[HISS] V_O with added Cl near the a-Al2O3/a-SiO2 interface, at a depth of 1.2 Å in amorphous Al2O3 from interface 1 (remark: one site in one model; a metastable level in HSE06; includes a wider rearrangement of the stack; the same calculation in HSE06 missed its lab check): (+1/0) charge transition level above the VBM of amorphous Al2O3 = 5.41 eV, (0/-1) charge transition level above the VBM of amorphous Al2O3 = 5.22 eV